Relaxed structures from a DFT study of an As vacancy near the interface of HfO2 on Ga-terminated GaAs(001)

They can include metastable forms and reference structures, such as a clean host or a free molecule. Learned potentials proposed many of the starting structures, and made any amorphous part.

A periodic cell (As79Ga96H4Hf76O174, charge +1), relaxed in HSE06:
429
Lattice="11.3358 11.3358 0 -11.3358 11.3358 0 0.2078 -0.655 27.7449" pbc="T T T"
Ga -5.831 8.312 0.236
Ga 5.515 8.32 0.236
Ga -7.964 10.863 0.215
Ga 3.37 10.87 0.212
Ga -3.031 11.702 0.233
Ga 8.3 11.703 0.239
Ga -0.275 3.057 0.383
Ga -5.416 14.027 0.442
Ga 5.914 14.026 0.443
Ga -0.272 14.392 0.369
Ga 2.515 5.552 0.464
Ga 2.508 16.874 0.454
Ga 0.407 8.168 0.574
Ga 0.405 19.497 0.576
Ga -2.652 5.586 0.77
Ga -2.646 16.92 0.764
As -4.148 9.78 1.527
As 7.188 9.784 1.537
As -6.986 12.627 1.659
As 4.347 12.627 1.663
As -1.399 12.719 1.745
As 4.2 18.219 1.747
As -1.407 1.38 1.754
As 4.211 6.898 1.752
As -9.662 9.825 1.763
As 1.677 9.832 1.761
As 1.343 4.078 1.904
As -4.185 4.159 1.943
As 1.341 15.407 1.904
As -4.179 15.499 1.942
As -1.212 7.05 2.005
As -1.213 18.383 2.01
Ga -5.532 11.18 3.068
Ga 5.801 11.184 3.077
Ga -11.214 11.255 3.079
Ga 0.13 11.265 3.077
Ga -5.648 5.609 3.223
Ga 5.698 5.617 3.226
Ga 2.915 8.354 3.249
Ga -2.75 8.539 3.163
Ga 8.585 8.536 3.171
Ga -8.412 14.006 3.152
Ga 2.924 14.007 3.16
Ga 2.906 19.675 3.246
Ga -2.75 2.729 3.293
Ga -2.74 14.068 3.286
Ga 0.098 5.565 3.394
Ga 0.099 16.899 3.397
As -4.179 7.051 4.561
As 7.165 7.053 4.577
As -6.972 9.806 4.554
As 4.364 9.821 4.573
As -1.293 9.902 4.571
As -9.842 12.631 4.576
As -4.173 12.602 4.589
As 1.502 12.631 4.591
As 7.151 12.605 4.605
As -7.028 15.476 4.592
As 4.311 15.468 4.606
As -1.296 21.229 4.585
As -1.363 4.145 4.712
As 1.538 6.99 4.723
As -1.361 15.484 4.72
As 1.534 18.321 4.737
Ga 0.108 2.719 6.038
Ga -2.813 5.606 6.024
Ga -5.58 8.428 6.015
Ga 5.757 8.432 6.025
Ga 0.076 8.455 6.023
Ga -8.421 11.195 5.975
Ga 2.927 11.211 6.014
Ga -2.722 11.262 6.029
Ga 8.607 11.259 6.036
Ga -5.568 14.068 5.979
Ga 0.109 14.055 6.042
Ga 5.76 14.06 6.018
Ga -2.799 16.95 6.049
Ga 0.067 19.779 6.048
Ga 2.944 5.547 6.082
Ga 2.952 16.882 6.089
As -6.982 12.626 7.35
As 1.507 4.131 7.449
As -1.377 7.036 7.388
As -4.159 9.838 7.421
As 7.177 9.838 7.437
As 4.351 12.638 7.427
As -1.361 18.359 7.449
As -1.321 1.334 7.465
As -4.178 4.162 7.474
As -6.969 7.003 7.467
As 4.356 7.006 7.461
As -9.84 9.844 7.474
As 1.499 9.829 7.478
As -1.317 12.671 7.468
As -4.195 15.5 7.461
As 1.517 15.461 7.458
Ga 0.029 5.599 8.762
Ga -2.773 8.421 8.837
Ga -5.581 11.264 8.815
Ga -8.344 14.029 8.777
Ga 2.971 14.065 8.847
Ga 0.076 16.906 8.81
Ga 0.072 -0.067 8.907
Ga -2.715 2.752 8.898
Ga -5.575 5.596 8.908
Ga 5.745 5.604 8.9
Ga -8.425 8.4 8.875
Ga 2.917 8.392 8.898
Ga 8.554 8.431 8.873
Ga 5.771 11.244 8.871
Ga 0.085 11.261 8.898
Ga -2.73 14.099 8.874
As 1.549 1.4 10.237
As 4.295 4.147 10.242
As 1.457 6.906 10.225
As -1.28 4.206 10.283
As -4.151 7.037 10.316
As 7.16 7.027 10.322
As 4.357 9.826 10.299
As 9.947 9.848 10.292
As -6.981 9.857 10.257
As -1.411 9.852 10.259
As -4.179 12.667 10.262
As 1.576 12.668 10.273
As 7.187 12.664 10.302
As -1.31 15.534 10.289
As 4.335 15.495 10.296
As 1.493 18.264 10.252
Ga 0.023 8.368 11.539
Ga 0.561 3.19 11.639
Ga -8.473 11.238 11.621
Ga -5.546 14.159 11.636
Ga 0.216 14.15 11.634
Ga 0.011 19.669 11.585
Ga 2.541 5.182 11.663
Ga -2.755 5.559 11.692
Ga -5.607 8.45 11.714
Ga -2.857 11.215 11.74
Ga 2.969 11.261 11.722
Ga 5.771 14.091 11.696
Ga 2.883 16.86 11.734
Ga -2.718 16.973 11.704
Ga 5.686 8.379 11.774
Ga 8.561 11.257 11.79
As -1.044 1.555 12.856
As -9.857 9.721 12.896
As 1.511 9.677 12.901
As -1.246 12.696 12.884
As 4.15 6.792 12.954
As -7.006 6.999 13.049
As -4.152 4.2 13.146
As -1.485 7.139 13.094
As -6.931 12.686 13.057
As -4.155 15.583 13.116
As 4.385 12.721 13.171
As -1.376 18.377 13.179
As 7.051 9.801 13.319
As -4.349 9.868 13.284
As 1.515 15.469 13.268
Ga -0.191 10.883 14.051
Ga 11.145 10.98 14.066
Ga -2.728 13.988 14.245
Ga -2.667 2.623 14.256
Ga 2.803 8.198 14.39
Ga -8.54 8.311 14.394
Ga 5.569 5.533 14.465
Ga 5.594 16.838 14.485
Ga 0.274 17.206 14.517
Ga 3.275 14.346 14.643
Ga 8.69 8.542 14.7
Ga -2.789 8.601 14.658
Ga -5.31 11.688 14.671
Ga 6.047 11.682 14.653
Ga -7.588 14.087 14.814
O -1.557 9.958 14.934
O 9.811 10.004 14.937
O -3.729 12.611 14.909
O 7.665 12.568 14.892
Ga -0.175 6.756 15.008
O 1.66 18.33 15.088
O 1.663 6.911 15.192
O 4.369 4.348 15.341
O 4.307 15.745 15.309
H 3.465 9.17 15.4
H -7.945 9.284 15.445
O -10.777 11.238 15.746
O 0.517 11.224 15.724
O -2.311 14.346 16.043
O -2.308 2.989 16.07
O -5.37 6.103 16.194
O 5.961 6.088 16.186
O 3.108 13.394 16.171
O -8.211 13.41 16.303
O -0.246 16.804 16.275
O -0.451 5.594 16.45
O -3.068 7.82 16.351
O 8.231 7.827 16.378
O -0.344 8.1 16.387
O 5.831 12.236 16.44
O -5.561 12.293 16.435
O -0.413 19.483 16.49
O -5.802 9.115 16.848
O 5.539 9.146 16.839
Hf -0.928 10.227 16.929
Hf 10.475 10.194 16.944
Hf 1.639 12.27 17.001
Hf -3.524 12.844 17.02
Hf 7.83 12.794 17.013
O 3.317 11.141 17.114
Hf -9.701 12.25 17.066
O 0.761 14.115 17.123
Hf 1.444 18.367 17.15
O 0.755 2.78 17.16
O 3.615 7.226 17.232
O -8.021 11.123 17.168
O -2.628 11.175 17.199
O 8.761 11.153 17.22
O 3.511 18.602 17.183
Hf -0.963 3.812 17.345
Hf 4.317 5.21 17.324
Hf 1.601 6.994 17.285
Hf -0.931 15.182 17.282
Hf 4.245 16.592 17.261
Hf -4.918 7.562 17.527
Hf 6.405 7.581 17.51
O 2.217 16.482 17.63
O 2.275 5.103 17.67
Hf -1.556 7.232 17.837
O 1.799 8.97 17.817
O 1.73 20.324 17.804
Hf -7.508 9.336 17.888
Hf 3.871 9.407 17.902
Hf 4.542 12.724 17.923
Hf -1.593 18.674 17.879
Hf -6.79 12.697 18.01
O 0.039 0.28 18.209
O 0.005 11.624 18.159
O -7.223 14.784 18.347
O 4.079 14.802 18.263
O -2.064 16.658 18.311
O -2.121 5.286 18.39
O -2.168 2.342 18.581
O -0.996 9.116 18.626
O 6.54 13.262 18.647
O -2.184 13.689 18.557
O -5.968 6.04 18.719
O -4.791 13.272 18.653
O -1.024 20.498 18.736
O 5.427 6.021 18.752
Hf 1.99 14.888 18.844
Hf 1.993 3.527 18.897
O 0.241 6.962 18.873
O -3.355 7.746 18.885
O 7.93 7.796 18.906
O 2.472 12.857 18.931
O 0.222 18.288 18.857
O -8.844 12.845 18.991
O 4.883 11.092 19.109
O -0.067 3.865 19.224
O -6.416 11.093 19.153
O -0.074 15.181 19.187
O -6.281 8.419 19.363
O 5.067 8.428 19.37
Hf 0.892 8.983 19.657
Hf 0.888 20.291 19.67
Hf -0.737 12.488 19.839
Hf -0.749 1.115 19.881
O 2.558 7.274 20.027
O -8.613 10.058 20.072
O 2.72 10.062 20.073
O 2.551 18.646 20.071
Hf -1.717 16.041 20.196
Hf -1.723 4.68 20.251
Hf 7.644 13.438 20.312
Hf -3.669 13.452 20.312
O -2.489 11.789 20.423
O 8.819 11.777 20.441
Hf -6.807 6.725 20.544
Hf 4.542 6.735 20.55
O 2.28 4.565 20.61
O 0.214 10.744 20.646
O 2.285 15.913 20.577
O 0.221 22.07 20.684
Hf -3.398 8.024 20.831
Hf -6.463 9.947 20.817
Hf 4.874 9.964 20.811
O -3.619 15.444 20.848
O -3.627 4.081 20.875
Hf 7.924 8.042 20.851
O 0.805 1.866 21.06
O -1.597 2.723 21.109
O -2.071 6.516 21.146
O 0.799 13.207 21.05
O -1.602 14.082 21.078
O -2.077 17.864 21.114
Hf -9.039 11.745 21.177
Hf 2.293 11.757 21.165
O 5.038 4.747 21.325
O -4.871 6.778 21.347
O -4.547 9.671 21.268
O 6.775 9.688 21.301
O 5.035 16.078 21.318
O 6.457 6.792 21.375
Hf 1.453 6.385 21.492
O 0.492 8.192 21.502
O -0.185 16.419 21.537
Hf 1.451 17.716 21.498
O 0.457 19.506 21.521
O -0.174 5.082 21.565
O -2.072 9.374 21.602
O 9.246 9.381 21.643
O -7.847 13.507 21.744
O 3.489 13.503 21.718
O -4.579 12.479 21.803
O 6.729 12.479 21.816
O -6.934 8.311 21.967
O 4.383 8.332 21.955
O -7.175 11.252 22.136
O 4.153 11.257 22.131
Hf 3.395 15.388 22.238
Hf 3.409 4.059 22.267
Hf -3.256 10.934 22.256
Hf 8.075 10.943 22.29
O 3.229 6.213 22.433
Hf -0.069 14.464 22.448
Hf -4.648 16.284 22.448
O 3.225 17.536 22.441
Hf -0.052 3.12 22.467
Hf -4.657 4.951 22.452
Hf -0.268 9.841 22.624
Hf -0.267 21.173 22.641
O -9.715 10.723 22.774
O 1.611 10.737 22.757
Hf -1.301 6.298 23.122
Hf -1.303 17.642 23.1
O -1.443 11.491 23.165
O 9.9 11.5 23.176
O 1.637 15.215 23.226
O 1.647 3.882 23.252
O -3.363 6.242 23.367
Hf -6.626 12.783 23.411
Hf 4.719 12.791 23.397
O -3.358 17.587 23.357
O 0.689 6.44 23.528
O -1.429 15.572 23.539
O 0.683 17.759 23.528
O -1.42 4.228 23.553
O -4.979 14.369 23.577
O 6.358 14.373 23.587
O -1.23 8.316 23.733
O -1.228 19.647 23.747
Hf -7.188 7.62 23.869
Hf 4.149 7.632 23.863
O 0.346 1.96 24.035
O 0.333 13.301 24.018
O -5.775 5.621 24.065
O 5.57 5.618 24.065
O -3.712 10.245 24.054
O 7.643 10.255 24.095
O 3.911 3.392 24.222
O 3.904 14.731 24.201
O -6.988 9.759 24.427
O 4.347 9.766 24.419
O -8.349 12.427 24.513
O 2.984 12.431 24.495
O -5.317 7.975 24.601
O 6.021 7.984 24.595
O 2.305 8.292 24.555
O 2.299 19.62 24.556
Hf -8.922 10.367 24.721
Hf 2.412 10.377 24.71
O 0.165 10.218 24.779
O 0.163 21.552 24.79
O -5.437 12.039 24.86
O 5.892 12.042 24.853
Hf 1.924 2.908 25.103
Hf -0.781 12.038 25.141
Hf 1.918 14.242 25.082
Hf -0.778 0.701 25.155
O 3.345 6.122 25.23
O 3.338 17.453 25.238
O -2.194 2.148 25.31
O -1.703 6.268 25.297
Hf -3.941 6.517 25.313
Hf -5.175 9.843 25.29
Hf 6.151 9.85 25.297
O -2.196 13.485 25.297
Hf -4.207 13.683 25.339
Hf 7.129 13.682 25.345
O -1.705 17.602 25.29
Hf -3.938 17.855 25.306
Hf 1.398 6.558 25.424
Hf 1.389 17.891 25.423
O -3.568 4.38 25.534
O -3.573 15.719 25.523
Hf -1.479 4.23 25.58
O 0.614 4.562 25.588
Hf -1.435 8.788 25.633
Hf -1.481 15.57 25.567
O 0.612 15.891 25.576
Hf -1.441 20.123 25.643
Hf 4.75 4.694 25.706
Hf 4.741 16.023 25.698
O -3.342 8.343 26.119
O 7.992 8.334 26.133
O 0.511 1.795 26.468
O -1.77 10.669 26.463
O 9.57 10.668 26.478
O 0.511 13.126 26.453
O 0.087 7.911 26.555
O -8.859 10.624 26.632
O 2.486 10.63 26.62
O 5.726 14.398 26.65
O 0.082 19.242 26.56
O 3.094 3.879 26.671
O -5.487 6.221 26.711
O 5.854 6.229 26.711
O -5.604 14.4 26.651
O 3.086 15.201 26.66
O -6.256 9.262 27.181
O 5.084 9.269 27.179
O -4.015 12.281 27.222
O 7.311 12.275 27.221
H -3.106 5.925 27.49
O 1.772 6.307 27.522
H -3.1 17.258 27.485
O 1.759 17.628 27.52
O -1.307 3.733 27.587
O -1.304 15.069 27.576

A periodic cell (As79Ga96H4Hf76O174, net moment 1 μB), relaxed in HSE06:
429
Lattice="11.3358 11.3358 0 -11.3358 11.3358 0 0.2078 -0.655 27.7449" pbc="T T T"
Ga -5.83 8.313 0.238
Ga 5.508 8.319 0.236
Ga -7.971 10.865 0.213
Ga 3.373 10.861 0.216
Ga -3.037 11.7 0.237
Ga 8.304 11.693 0.228
Ga -0.272 3.045 0.372
Ga -5.417 14.024 0.441
Ga 5.918 14.015 0.445
Ga -0.275 14.388 0.373
Ga 2.515 5.542 0.463
Ga 2.508 16.872 0.464
Ga 0.408 8.158 0.579
Ga 0.401 19.492 0.58
Ga -2.646 5.574 0.772
Ga -2.647 16.913 0.772
As -4.145 9.774 1.532
As 7.188 9.774 1.534
As -6.984 12.621 1.661
As 4.353 12.614 1.667
As -1.398 12.708 1.749
As 9.933 12.704 1.747
As 4.213 6.886 1.752
As -9.661 9.82 1.763
As 1.683 9.819 1.766
As 4.208 18.215 1.752
As -4.179 4.147 1.944
As 1.345 4.064 1.9
As 1.343 15.393 1.907
As -4.178 15.488 1.947
As -1.207 7.036 2.009
As -1.213 18.374 2.016
Ga -11.213 11.247 3.086
Ga -5.529 11.173 3.075
Ga 0.131 11.246 3.084
Ga 5.802 11.168 3.086
Ga -5.638 5.597 3.229
Ga 5.696 5.604 3.233
Ga -2.745 8.524 3.171
Ga 8.578 8.524 3.178
Ga -8.411 13.997 3.16
Ga 2.923 13.984 3.164
Ga -2.745 2.715 3.296
Ga 2.916 8.337 3.258
Ga -2.739 14.055 3.294
Ga 2.913 19.672 3.25
Ga 0.103 5.55 3.401
Ga 0.099 16.883 3.4
As -4.161 7.03 4.571
As 7.16 7.038 4.588
As -6.965 9.8 4.563
As 4.366 9.8 4.584
As -1.281 9.877 4.582
As -9.839 12.621 4.584
As -4.17 12.591 4.599
As 1.512 12.598 4.601
As 7.154 12.589 4.608
As -7.026 15.463 4.602
As 4.307 15.455 4.597
As -1.298 21.216 4.585
As -1.356 4.127 4.719
As 1.544 6.971 4.734
As -1.358 15.468 4.727
As 1.539 18.306 4.729
Ga -5.567 8.411 6.016
Ga 5.748 8.409 6.049
Ga -8.411 11.193 5.991
Ga -2.711 11.246 6.032
Ga 2.922 11.166 6.046
Ga 8.608 11.244 6.046
Ga 0.122 14.034 6.041
Ga 5.749 14.046 6.009
Ga -5.567 14.054 5.999
Ga 0.07 19.759 6.04
Ga 0.11 2.705 6.057
Ga 2.947 5.529 6.103
Ga -2.789 5.591 6.052
Ga 0.083 8.428 6.053
Ga -2.802 16.93 6.059
Ga 2.956 16.87 6.09
As -1.338 6.998 7.439
As -4.14 9.814 7.417
As 7.176 9.82 7.443
As -6.983 12.626 7.378
As 4.344 12.624 7.425
As -1.356 18.342 7.444
As -1.321 1.315 7.476
As -4.196 4.149 7.461
As 1.512 4.114 7.469
As -6.964 6.99 7.462
As 4.352 6.981 7.494
As -9.836 9.817 7.459
As 1.515 9.764 7.534
As -1.293 12.646 7.465
As 1.522 15.447 7.457
As -4.194 15.487 7.48
Ga 0.081 5.567 8.848
Ga -2.752 8.406 8.849
Ga -5.564 11.239 8.809
Ga -8.342 14.04 8.825
Ga 0.081 16.891 8.812
Ga 0.084 -0.102 8.903
Ga -2.751 2.73 8.884
Ga -5.572 5.591 8.913
Ga 5.734 5.575 8.942
Ga -8.412 8.393 8.873
Ga 8.559 8.406 8.874
Ga 0.093 11.231 8.914
Ga 5.752 11.222 8.869
Ga -2.704 14.079 8.865
Ga 2.972 14.053 8.856
Ga 2.894 8.283 9.005
As 1.571 1.334 10.229
As -6.971 9.843 10.246
As -4.126 12.624 10.228
As 1.505 18.249 10.242
As 4.303 4.133 10.308
As -1.331 4.175 10.27
As -4.15 7.036 10.321
As 7.167 7.021 10.332
As -1.384 9.816 10.286
As 4.354 9.805 10.307
As 9.945 9.828 10.286
As 7.171 12.631 10.297
As 1.577 12.657 10.282
As -1.306 15.525 10.292
As 4.339 15.489 10.301
As 1.53 6.729 10.425
Ga 0.378 2.977 11.621
Ga 0.056 8.31 11.555
Ga -5.514 14.069 11.6
Ga 0.217 14.144 11.643
Ga 0.033 19.664 11.572
Ga -2.755 5.562 11.696
Ga -5.582 8.479 11.724
Ga 2.968 11.243 11.731
Ga -8.355 11.286 11.664
Ga 5.776 14.075 11.693
Ga 2.896 16.865 11.743
Ga -2.722 16.956 11.72
Ga 5.734 8.42 11.789
Ga -2.855 11.187 11.755
Ga 8.534 11.215 11.793
Ga 2.746 5.019 12.085
As -9.814 9.725 12.85
As -1.129 1.439 12.858
As 1.515 9.665 12.92
As -1.25 12.693 12.889
As 4.265 6.895 13.015
As -4.15 4.198 13.139
As -6.987 7.013 13.05
As -1.528 7.17 13.109
As -6.975 12.806 13.067
As -4.163 15.543 13.096
As 4.384 12.714 13.173
As -1.356 18.372 13.168
As 7.071 9.808 13.332
As -4.41 9.947 13.316
As 1.521 15.472 13.275
Ga 11.166 10.914 14.046
Ga -0.191 10.886 14.051
Ga 3.101 3.299 14.18
Ga -2.662 2.631 14.25
Ga -2.733 13.985 14.253
Ga 2.822 8.213 14.435
Ga -8.538 8.328 14.378
Ga -5.728 5.512 14.48
Ga 5.553 5.466 14.466
Ga 0.285 17.218 14.527
Ga 3.286 14.348 14.641
Ga 8.705 8.525 14.693
Ga -2.844 8.66 14.661
Ga 6.049 11.682 14.651
Ga -5.416 11.872 14.685
O -1.573 9.985 14.942
O 9.808 9.99 14.948
O -3.744 12.625 14.94
O 7.636 12.612 14.906
Ga -0.196 6.802 15.008
O 1.687 18.328 15.089
O 1.643 6.932 15.192
O 2.265 2.157 15.293
O 4.22 4.374 15.271
O 4.326 15.745 15.307
H 3.382 9.235 15.47
H -7.977 9.299 15.466
O -10.755 11.151 15.72
O 0.507 11.245 15.73
O -2.271 3.001 16.057
O -2.296 14.352 16.054
O 5.99 5.991 16.191
O -5.355 6.118 16.191
O 3.121 13.398 16.174
O -0.249 16.827 16.284
O 8.261 7.773 16.36
O -3.09 7.866 16.362
O -0.358 8.14 16.395
O 5.831 12.208 16.447
O -0.45 5.645 16.472
O -5.574 12.427 16.485
O -0.358 19.508 16.493
O 5.579 9.068 16.782
O -5.784 9.176 16.806
Hf -9.679 12.412 16.788
Hf 10.497 10.23 16.946
Hf -0.946 10.261 16.93
O -7.952 11.347 17.029
Hf 1.642 12.281 17.003
Hf 7.831 12.813 17.007
Hf -3.533 12.887 17.042
O 3.309 11.141 17.104
O 0.781 14.14 17.119
Hf 1.503 18.411 17.146
Hf 4.255 5.191 17.229
O 3.591 7.218 17.155
O -2.64 11.219 17.221
O 8.767 11.181 17.221
Hf 4.26 16.602 17.248
O 3.568 18.629 17.17
O 0.754 2.859 17.288
Hf 1.571 6.997 17.292
Hf -0.918 15.199 17.282
Hf -0.981 3.869 17.365
Hf 6.429 7.504 17.482
Hf -4.954 7.596 17.523
O 2.237 16.512 17.63
O 2.246 5.134 17.745
Hf -1.58 7.276 17.838
O 1.814 8.966 17.832
Hf 3.901 9.377 17.807
Hf -7.471 9.475 17.812
O 1.799 20.373 17.801
Hf 4.544 12.719 17.916
Hf -1.549 18.684 17.857
O 0.061 0.377 18.108
Hf -6.735 12.694 18.118
O -7.314 14.708 18.129
O 0.005 11.652 18.165
O 4.085 14.813 18.256
O -2.04 16.678 18.316
O -2.156 5.328 18.392
O -2.177 2.385 18.567
O -1.01 9.155 18.63
O 6.538 13.271 18.642
O -2.191 13.728 18.586
O -5.954 6.031 18.72
O 5.365 5.976 18.713
O -4.786 13.269 18.74
O -0.993 20.521 18.729
Hf 2.008 14.905 18.836
O 0.266 18.32 18.847
Hf 1.943 3.51 18.936
O 0.213 7.002 18.891
O -3.387 7.778 18.885
O 7.946 7.782 18.88
O 2.478 12.87 18.932
O -8.793 12.855 18.961
O -6.409 11.005 19.102
O 4.888 11.062 19.064
O -0.061 15.188 19.192
O -0.102 3.958 19.253
O -6.314 8.423 19.315
O 5.039 8.408 19.325
Hf 0.891 8.999 19.656
Hf 0.919 20.312 19.655
Hf -0.733 1.135 19.801
Hf -0.73 12.502 19.851
O 2.545 7.284 20.028
O -8.605 10.085 20.078
O 2.705 10.079 20.106
O 2.56 18.653 20.079
Hf -1.706 16.049 20.193
Hf -1.743 4.72 20.256
Hf 7.66 13.454 20.3
O 8.838 11.794 20.405
Hf -3.64 13.468 20.367
Hf -6.809 6.714 20.513
Hf 4.525 6.723 20.504
O -2.477 11.802 20.453
O 2.279 4.587 20.63
O -11.101 10.774 20.646
O 2.293 15.925 20.581
O 0.205 10.761 20.659
Hf -3.414 8.042 20.83
Hf 7.924 8.049 20.819
Hf -6.501 9.905 20.825
Hf 4.846 9.951 20.772
O -3.636 4.095 20.883
O -3.606 15.465 20.863
O 0.822 1.932 20.971
O -1.599 2.737 21.09
Hf -9.047 11.78 21.145
O 0.8 13.22 21.064
O -1.595 14.096 21.096
O -2.069 17.877 21.108
O -2.081 6.547 21.158
O 6.77 9.697 21.239
Hf 2.29 11.764 21.183
O 5.031 4.748 21.307
O -4.881 6.787 21.344
O 6.454 6.792 21.332
O -4.57 9.687 21.266
O 5.029 16.083 21.317
Hf 1.444 6.4 21.493
O 0.492 8.213 21.511
O -0.18 16.433 21.54
Hf 1.454 17.733 21.499
O 0.477 19.535 21.51
O -0.191 5.107 21.582
O -2.085 9.382 21.612
O 9.252 9.388 21.605
O -7.84 13.534 21.729
O 3.484 13.511 21.734
O -4.575 12.492 21.842
O 6.748 12.498 21.802
O 4.39 8.323 21.936
O -6.937 8.294 21.964
O -7.167 11.277 22.094
O 4.174 11.264 22.109
Hf 8.069 10.947 22.242
Hf 3.394 15.398 22.249
Hf 3.407 4.084 22.281
Hf -3.267 10.931 22.273
Hf -0.062 3.131 22.441
O 3.217 6.223 22.439
Hf -4.658 16.315 22.432
Hf -4.666 4.957 22.455
Hf -0.064 14.48 22.459
O 3.215 17.537 22.455
Hf -0.272 9.85 22.63
Hf -0.271 21.19 22.614
O 1.609 10.746 22.772
O -9.72 10.75 22.751
Hf -1.307 6.305 23.131
Hf -1.308 17.656 23.094
O 1.638 3.882 23.249
O -1.456 11.492 23.185
O 9.884 11.497 23.164
O 1.637 15.228 23.241
O -3.367 17.609 23.347
O -3.372 6.243 23.375
Hf -6.618 12.795 23.39
Hf 4.715 12.789 23.396
O -1.422 4.225 23.55
O 0.683 6.45 23.536
O -1.427 15.59 23.546
O 0.674 17.779 23.532
O -4.987 14.386 23.577
O 6.347 14.378 23.589
O -1.235 8.324 23.74
O -1.236 19.666 23.724
Hf 4.14 7.641 23.847
Hf -7.187 7.607 23.876
O 0.34 1.954 24.002
O 7.605 10.257 24.038
O 0.33 13.307 24.022
O -5.79 5.627 24.065
O 5.556 5.625 24.051
O -3.722 10.234 24.067
O 3.906 3.393 24.223
O 3.9 14.733 24.211
O -6.989 9.769 24.397
O 4.342 9.775 24.409
O -8.347 12.429 24.489
O 2.982 12.434 24.496
O -5.325 7.977 24.623
O 6.009 7.986 24.587
O 2.302 8.297 24.56
O 2.308 19.622 24.558
Hf -8.927 10.375 24.701
Hf 2.407 10.379 24.721
O 0.164 10.226 24.788
O 0.168 21.553 24.771
O 5.888 12.047 24.858
O -5.441 12.05 24.851
Hf -0.785 0.7 25.131
Hf 1.917 2.904 25.089
Hf -0.787 12.045 25.147
Hf 1.917 14.243 25.09
O 3.343 6.126 25.227
O -2.199 2.146 25.302
O -1.701 6.26 25.297
Hf -3.939 6.519 25.324
Hf -5.199 9.857 25.291
Hf 6.152 9.855 25.28
O -2.199 13.5 25.301
Hf -4.212 13.695 25.332
Hf 7.126 13.683 25.343
O 3.338 17.454 25.251
O -1.713 17.628 25.288
Hf -3.948 17.87 25.296
Hf 1.397 6.558 25.426
Hf 1.389 17.892 25.426
O -3.572 4.379 25.533
O -3.578 15.734 25.514
Hf -1.48 4.225 25.575
O 0.612 4.558 25.584
Hf -1.433 8.794 25.641
Hf -1.49 15.588 25.572
O 0.605 15.9 25.58
Hf -1.435 20.116 25.628
Hf 4.746 4.698 25.701
Hf 4.741 16.019 25.704
O -3.328 8.329 26.134
O 7.985 8.355 26.108
O 0.506 1.792 26.447
O -1.773 10.674 26.466
O 9.566 10.664 26.455
O 0.513 13.127 26.457
O 0.087 7.91 26.561
O -8.845 10.631 26.613
O 2.486 10.636 26.63
O 0.086 19.244 26.559
O 3.093 3.877 26.663
O -5.485 6.217 26.717
O 5.854 6.233 26.704
O -5.601 14.406 26.651
O 5.726 14.395 26.655
O 3.084 15.202 26.665
O -6.261 9.261 27.177
O 5.078 9.263 27.173
O -4.023 12.273 27.217
O 7.315 12.269 27.216
H -3.1 5.912 27.491
O 1.77 6.297 27.523
H -3.093 17.247 27.483
O 1.756 17.624 27.526
O -1.305 3.721 27.582
O -1.305 15.066 27.575
